Simulation summary

[WC] Si₂Te, neutral point defect Si_{Te} in a sheet, supercell size: 24 atoms (remark: doubtful): work function = 3.9 eV
[DFT-PBEsol] (110)-oriented Fe₅Pt₄Ni surface (Pmmm), 4.3-Å-thick slab: work function = 4.9 eV
[r2SCAN+D3(BJ)] (101̄0)-oriented Mg₃Y₃IrPt₂ surface (P6̄2m), 18.9-Å-thick slab: work function = 3.1 eV
[DFT-PBEsol] (112̄0)-oriented RuCo₂Ni surface (R3m), 3.8-Å-thick slab: work function = 4.5 eV
[hybrid DFT (HSE06)] (110)-oriented V₂MoFe surface (Fm3̄m), 4.1-Å-thick slab: work function = 4.5 eV
[DFT-PBEsol] CaScAu₄, (110)-oriented film, ~10 Å thick, outermost Au replaced by Cu: work function = 3.3 eV
[hybrid DFT (HSE06)] (001)-oriented rocksalt chromium nitride surface, 6.1-Å-thick slab (remark: not the ground state; doubtful: this k-mesh is coarse for a metal): work function = 3.7 eV
[DFT (r2SCAN)] (110)-oriented Rb₂TaF₂Br₄ surface (C2/m), 11.9-Å-thick slab: work function = 3.7 eV
[DFT-PBEsol] CrCu8 (I4/mmm), (001) surface, 7.3 Å film: work function = 4.6 eV
[hybrid DFT (HSE06)] (110)-oriented BaAg₃Sb₂ surface (C2/m), 13.2-Å-thick slab: work function = 3.5 eV
[r2SCAN+SOC] (100)-oriented TiCuGeSi surface (P4/nmm), 10.8-Å-thick slab: work function = 4.6 eV
[vdW-DF3-opt1] SrScP, (100)-oriented film, film thickness ~10 Å, plane indexed on the ordered lattice, Sn replacing the outermost Sc atoms: work function = 3.4 eV
[DFT-PBEsol] (112̄0)-oriented Ir₂PdNi surface (R3̄m), 6.7-Å-thick slab: work function = 4.9 eV
[DFT-PBEsol] LaNi2In (R-3m), (11-20) surface, 8.8 Å film: work function = 3.8 eV
[DFT (r2SCAN)] LuCd, (110) film, about 13 Å thick, with Pd for the outermost Cd (remark: doubtful): work function = 3.5 eV
[DFT (r2SCAN)] (101̄0)-oriented LaScCu₄ surface (P6/mmm), 14.6-Å-thick slab: work function = 4.0 eV
[hybrid DFT (HSE06)] La2RhAl4Ge2 (I4/mmm), (100) surface, 6.4 Å film: work function = 3.7 eV
[DFT-PBEsol] (101)-oriented FePt₄Pd surface (P4/mmm), 10.6-Å-thick slab: work function = 5.2 eV
[HSEsol] (110)-oriented ordered Mg₀.₈Zn₀.₂Cu surface (P4/mmm), 4.4-Å-thick slab: work function = 3.6 eV
[vdW-DF3-opt2] (001)-oriented Ti₈Al surface (I4/mmm), 7.9-Å-thick slab: work function = 4.2 eV
[hybrid DFT (HSE06)] SrCu3 (R-3m), (11-20) surface, 8.3 Å film (remark: doubtful): work function = 3.3 eV
[SG4] (100)-oriented TaNi₂Al₅ surface (I4/mmm), 7.9-Å-thick slab: work function = 4.4 eV
[rVV10] TiMn2S6 (C2/m), sheet, 2 layers: work function = 5.9 eV
[DFT (r2SCAN)] NiCo2Se4 (C2/m), (010) surface, 8.9 Å film: work function = 5.2 eV
[BEEF-vdW] (100)-oriented cobalt monogermanide surface (Pnma), 13.4-Å-thick slab (remark: doubtful): work function = 4.9 eV
[hybrid DFT (HSE06)] ZrVTe4, neutral Zr vacancy in a sheet, 36-atom cell: work function = 5.5 eV
[HSE12] IrSbAs, (001)-oriented film, film thickness ~9 Å, plane indexed on the ordered lattice, Bi replacing the outermost As atoms (remark: doubtful: this k-mesh is coarse for a metal): work function = 4.6 eV
[optPBE-vdW] (101)-oriented Y₅Zn surface (P4/mmm), 10.2-Å-thick slab: work function = 3.2 eV
[hybrid DFT (HSE06)] (110)-oriented Pt₃Zn₂ surface (P4/mmm), 6.0-Å-thick slab: work function = 5.0 eV
[hybrid DFT (HSE06)] RhNi3, (100) film, about 8 Å thick ({0001} on the underlying hexagonal axes), with Fe for the outermost Ni: work function = 5.0 eV
[r2SCAN+SOC] GeSbTe₃, point defect S_{Te} (next to 1 Ge and 2 Sb) in a sheet, 8.33% S doping (remark: doubtful): work function = 5.1 eV
[DFT (r2SCAN)] (112̄0)-oriented Mn₂Rh₃Ge surface (P3̄m1), 6.4-Å-thick slab: work function = 4.5 eV